First-principles data

HfSiTi [P4/nmm], ε_[110] = +2.4%, uniaxial; WC; density of states within about 0.2 eV of the Fermi level 0.825 states/eV per atom
HfZrSe2Te2 [Pm]; optB88-vdW; density of states within about 0.2 eV of the Fermi level 0.174 states/eV per atom